Computed values

## In3 Ni2(0001) surface in P-3m1, No. 164, 5.3 Å thick film
WC results
remark: doubtful: it includes the strain energy of another functional's geometry
specific surface energy: 1.13 J/m2

## Pd1 Pt1 Si2(010) surface in Pmc21, No. 26, 12.2 Å thick film
PET-OMat-S (machine-learned potential) results
specific surface energy: 1.76 J/m2

## Ni3Zn2Sn2 in C2/m, (001) surface, 4.7 Å film
DFT (LDA) results
specific surface energy: 1.61 J/m2

## AuCuSn2 in P-6m2, (11-20) surface, 6.5 Å film
DFT-PBEsol results
remark: doubtful: it includes the strain energy of another functional's geometry
specific surface energy: 1.01 J/m2